First-principles data

intermediate of the gas-phase addition Nb((CH3)3CN)(N(CH3)2)3 + BCl3 → Nb(BCl2NC(CH3)3)(N(CH3)2)3Cl, S = 0, new bonds formed and old bonds not yet broken | ωB97X-D3(BJ) | B–Cl distance (bond broken in the reaction) 1.97 Å | Mayer bond order for the boron–chlorine bond that undergoes cleavage in the reaction 0.74 | Nb–Cl distance (bond formed in the reaction) 2.62 Å | Nb-Cl Mayer bond order (bond formed by the reaction) 0.62 | B–N distance (bond formed in the reaction) 1.50 Å | B-N Mayer bond order (bond formed by the reaction) 0.99